Simulation summary

BaCaPb (P4/nmm, No. 129)
functional: r²SCAN
Debye characteristic temperature from elastic data: 168.6 K

HfLa2O2 (I4/mmm, No. 139)
functional: AM05
calculated E_g: 0.00 eV

AgTe4W2 (P3m1, No. 156)
functional: rev-vdW-DF2
formation energy per atom: 0.13 eV atom⁻¹

C4H20Cl6Ir2O6 (P-1), -1.6% biaxial strain in the (001) plane
functional: rVV10
remark: doubtful
conduction-band effective mass: 3.61 m0

beta-W-type InNb3, -1% biaxial strain in the (001) plane
functional: PET-OMAD-S (machine-learned potential)
strain energy: 2.385 meV atom⁻¹
⟨σ_∥⟩ (tension positive): -2.165 GPa

CaNiO3 (Pm-3m)
functional: HSE06
remark: doubtful
bulk elastic modulus: 156 GPa

BCeIr3 (Pm-3m, No. 221)
functional: r²SCAN
density of electronic states g(E) within roughly 0.2 eV on either side of the Fermi level: 1.125 states/eV per atom
electron spin polarization in an energy window around E_F: 74.35 %
maximum atom-resolved spin moment: 0.410 μB

B8MnRe (P2/m, No. 10)
functional: SCAN
calculated E_g: 0.00 eV

Pb4SSe3 (Cmmm)
functional: M06-SX
volume: 29.2 Å³ per atom

CCaRu (P4/nmm, No. 129), at 3 GPa
functional: HSE06
volume: 18.1 Å³ per atom

RuMn (P4/mmm)
functional: r2SCAN+SOC
total magnetic moment per atom: 0.00 μB per atom

Al5CoFe4 (P4/mmm, No. 123)
functional: EAM (force field)
volume: 13.3 Å³ per atom

FeHf2Si2 (C2/m, No. 12)
functional: r²SCAN
remark: doubtful: it includes the strain energy of another functional's geometry
formation energy per atom: -0.74 eV atom⁻¹

CoGeTi (P-62m, No. 189), +0.8% uniaxial strain along [0001]
functional: PBEsol
volume: 13.3 Å³ per atom

BCo3Sn (Pm-3m, No. 221)
functional: LAK
volume: 11.7 Å³ per atom

Ni4Pt (I4/m, No. 87), +0.8% biaxial strain in the (001) plane
functional: PBEsol+SOC
calculated E_g: 0.00 eV